Calculated properties

amorphous indium-gallium oxide (3:1 In:Ga), hydroxyl's O at an O vacancy holding two H (charge +2)
functional: HSE06 ΔSCF on r2SCAN geometries
remark: a learned potential made the glass; some sites include a lasting rearrangement of the glass
O 1s ΔBE spread (1σ over 8 sites): 0.46 eV

reduced-density amorphous InGaZnO4 (ρ = 5.24 g cm⁻³), hydroxyl's O at interstitial H (charge +1)
functional: r2SCAN ΔSCF
remark: a learned potential made the glass; some sites aren't minima in HSE06; some sites include a lasting rearrangement of the glass
O 1s ΔBE spread (1σ over 36 sites): 0.47 eV

In-Ga-Zn oxide (amorphous, 2:1:2 metal atomic ratio), O atom (of those within 4 Å) whose 1s level changes most at an O vacancy holding one H (charge -1; with two electrons trapped on metals)
functional: r2SCAN ΔSCF
remark: not checked against measurements; a learned potential made the glass; most sites may ionize in a larger cell; some sites aren't minima in HSE06; some sites include a lasting rearrangement of the glass; most sites are probably less stable than at charge +1
O 1s ΔBE spread (1σ over 25 sites): 0.56 eV

In-Ga-Zn oxide (amorphous, 5:1:3 metal atomic ratio), O atom (of those within 4 Å) whose 1s level changes most at an O vacancy holding one H (charge -1; with two electrons trapped on metals)
functional: r2SCAN ΔSCF
remark: not checked against measurements; a learned potential made the glass; most sites may ionize in a larger cell; most sites are probably less stable than at charge +1
O 1s ΔBE spread (1σ over 18 sites): 0.41 eV

amorphous indium-gallium oxide (1:5 In:Ga), hydroxyl's O at interstitial H (charge +1)
functional: LAK ΔSCF on r2SCAN geometries
remark: a learned potential made the glass; some sites include a lasting rearrangement of the glass
O 1s ΔBE spread (1σ over 32 sites): 0.41 eV

amorphous indium-zinc oxide (2:1 In:Zn), hydroxyl's O at an O vacancy holding two H (charge +2)
functional: LAK ΔSCF on r2SCAN geometries
remark: a learned potential made the glass; some sites include a lasting rearrangement of the glass
O 1s ΔBE spread (1σ over 8 sites): 0.34 eV

amorphous In-Ga-Zn oxide (In:Ga:Zn = 1:3:2), O atom (of those within 4 Å) whose 1s level changes most at an O vacancy holding one H (charge -1; with two electrons trapped on metals)
functional: LAK ΔSCF on r2SCAN geometries
remark: not checked against measurements; a learned potential made the glass; some sites may ionize in a larger cell; some sites aren't minima in HSE06; some sites include a lasting rearrangement of the glass; most sites are probably less stable than at charge +1
O 1s ΔBE spread (1σ over 26 sites): 0.43 eV

amorphous indium-zinc oxide (5:1 In:Zn), hydroxyl's O at an O vacancy holding two H (charge +2)
functional: r2SCAN ΔSCF
remark: a learned potential made the glass; some sites include a lasting rearrangement of the glass
O 1s ΔBE spread (1σ over 7 sites): 0.28 eV